Simulation summary

HSE06 predicts that As1 Br6 Cs2 Na1 [Fm-3m] (at the lattice parameters of Cs<sub>2</sub>NaInBr<sub>6</sub>) has a mean distance to the closest neighbouring atom of 2.949 Å and an avg. NN distance at the As site (6 neighbors) of 2.649 Å.
r2SCAN predicts that Zr2CoSi2 [C2/m] (+1.6% uniaxial strain along [010], other dimensions held) has a mean distance to the closest neighbouring atom of 2.477 Å, a shortest center-to-vertex distance in the Co coordination polyhedron of 2.274 Å and a maximum first-shell bond length around cobalt of 2.408 Å.
PBEsol predicts that Al1 Ga1 Rh4 Sn2 [Pmmm] (at the lattice parameters of Co<sub>4</sub>GaAlSn<sub>2</sub>) has a mean distance to the closest neighbouring atom of 2.561 Å and an avg. NN distance at the Rh site (8 neighbors) of 2.577 Å.
r2SCAN+D3(BJ) predicts that GaS [R-3m] (-1.5% uniaxial strain along [0001], other dimensions held) has a mean distance to the closest neighbouring atom of 2.327 Å, a shortest center-to-vertex distance in the S coordination polyhedron of 2.327 Å and a maximum first-shell bond length around sulfur of 2.327 Å.
r2SCAN predicts that Cd3 Hg2 Mg1 Te6 [P3m1] (+3.6% [1-100] uniaxial strain, lateral dimensions fixed) has a mean distance to the closest neighbouring atom of 2.861 Å, a shortest center-to-vertex distance in the Hg coordination polyhedron of 2.870 Å and a maximum first-shell bond length around mercury of 2.894 Å.
r2SCAN gives wurtzite ZnSe [P6<sub>3</sub>mc] (shear strain of +1.8% between the [11-20] and [1-100] directions) a mean distance to the closest neighbouring atom of 2.449 Å, a shortest center-to-vertex distance in the Se coordination polyhedron of 2.449 Å and a maximum first-shell bond length around selenium of 2.457 Å.
r2SCAN gives Cd1 La3 O1 [Pm-3m] (+2% [110] uniaxial strain, lateral dimensions fixed) a mean distance to the closest neighbouring atom of 2.763 Å, a shortest center-to-vertex distance in the La coordination polyhedron of 2.542 Å and a maximum first-shell bond length around lanthanum of 2.567 Å.
r2SCAN predicts that Al1 Pt3 [Fm-3m] (at the lattice parameters of Cu<sub>3</sub>Al) has a mean distance to the closest neighbouring atom of 2.504 Å and an avg. NN distance at the Pt site (8 neighbors) of 2.504 Å.
rev-vdW-DF2 predicts that ordered ZrS<sub>1.5</sub>Se<sub>0.5</sub> [P3m1] (at the lattice parameters of Mo<sub>2</sub>S<sub>3</sub>Se) has a mean distance to the closest neighbouring atom of 2.521 Å and an avg. NN distance at the Zr site (6 neighbors) of 2.539 Å.
HSE06 gives Al1 H1 Na1 Sb1 [P6<sub>3</sub>mc] (at the lattice parameters of NaAlAsH) a mean distance to the closest neighbouring atom of 2.051 Å and an avg. NN distance at the Sb site (3 neighbors) of 2.544 Å.
HSE06 predicts that Cs1 H2 Rb1 S2 [Pm] ((100) biaxial strain, ε<sub>∥</sub> = +1.5%, ε<sub>⊥</sub> = 0) has a mean distance to the closest neighbouring atom of 1.977 Å, a shortest center-to-vertex distance in the H coordination polyhedron of 1.343 Å and a maximum first-shell bond length around hydrogen of 1.344 Å.
r2SCAN predicts that Ag1 Cu5 [P-62m] (at the lattice parameters of AgZn<sub>5</sub>) has a mean distance to the closest neighbouring atom of 2.600 Å and an avg. NN distance at the Cu site (12 neighbors) of 2.739 Å.
HSE06+D3 gives 2H-WSe<sub>2</sub> [P6<sub>3</sub>/mmc] (shear strain of +2.4% between the [11-20] and [1-100] directions) a mean distance to the closest neighbouring atom of 2.505 Å, a shortest center-to-vertex distance in the Se coordination polyhedron of 2.505 Å and a maximum first-shell bond length around selenium of 2.523 Å.
PBEsol predicts that Cd2 O4 Si1 [I-42d] (at the lattice parameters of Zn<sub>2</sub>SiO<sub>4</sub>) has a mean distance to the closest neighbouring atom of 1.745 Å and an avg. NN distance at the Cd site (4 neighbors) of 2.089 Å.
r2SCAN predicts that Ba3S2Se [P-3m1] (on the lattice of Pb3S2Se) has a mean distance to the closest neighbouring atom of 3.008 Å and an avg. NN distance at the Ba site (6 neighbors) of 3.021 Å.
r2SCAN predicts that AlB2As2Sb [Imm2] (on the lattice of GaB2As2Sb) has a mean distance to the closest neighbouring atom of 2.176 Å and an avg. NN distance at the Al site (4 neighbors) of 2.498 Å.
r2SCAN predicts that AlHfTaO6 [P42nm] (on the lattice of ScHfTaO6) has a mean distance to the closest neighbouring atom of 2.003 Å and an avg. NN distance at the Al site (6 neighbors) of 2.015 Å.
r2SCAN gives Br2 I1 In1 [P6<sub>3</sub>/mmc] (at the lattice parameters of GaBr<sub>2</sub>I) a mean distance to the closest neighbouring atom of 2.807 Å and an avg. NN distance at the In site (6 neighbors) of 3.150 Å.
r2SCAN gives As3 Ga2 In2 Sb1 [P3m1] (+1.6% [1-100] uniaxial strain, lateral dimensions fixed) a mean distance to the closest neighbouring atom of 2.563 Å, a shortest center-to-vertex distance in the Sb coordination polyhedron of 2.743 Å and a maximum first-shell bond length around antimony of 2.831 Å.
r2SCAN predicts that Pt1 Rh3 [Pmm2] (at the lattice parameters of PtAu<sub>3</sub>) has a mean distance to the closest neighbouring atom of 2.822 Å and an avg. NN distance at the Rh site (12 neighbors) of 2.882 Å.
r2SCAN predicts that Ag1 Cu2 Pd3 [P-3m1] (shear strain of +2.4% between the [11-20] and [0001] directions) has a mean distance to the closest neighbouring atom of 2.614 Å, a shortest center-to-vertex distance in the Cu coordination polyhedron of 2.584 Å and a maximum first-shell bond length around copper of 2.754 Å.
r2SCAN gives Bi1 In2 Pd1 Sn1 [P3m1] (at the lattice parameters of CuIn<sub>2</sub>SnBi) a mean distance to the closest neighbouring atom of 2.794 Å and an avg. NN distance at the Pd site (7 neighbors) of 2.781 Å.
r2SCAN predicts that As6 Ga1 In5 [C222] (at the lattice parameters of In<sub>5</sub>GaSb<sub>6</sub>) has a mean distance to the closest neighbouring atom of 2.770 Å and an avg. NN distance at the As site (4 neighbors) of 2.809 Å.
r2SCAN gives Hf1 O8 Ti1 W2 [Cmmm] (at the lattice parameters of HfZr<sub>2</sub>TiO<sub>8</sub>) a mean distance to the closest neighbouring atom of 2.030 Å and an avg. NN distance at the W site (6 neighbors) of 2.070 Å.